First-principles data

| compound | system | method | remark | adsorption energy before reaction (negative if bound) [eV] | reaction energy (from the separated reactants to the product) [eV] |
|---|---|---|---|---|---|
| otherwise H-covered Si(001)-2×1 | reaction PH2C(CH3)3(g) → PHC(CH3)3* + H* (dissociative adsorption) at neighbouring atoms of two dimers in one row (bare Si and bare Si), 2.36 nm² cell | RPBE//r2SCAN+rVV10 | not checked against measurements | -0.74 | -1.81 |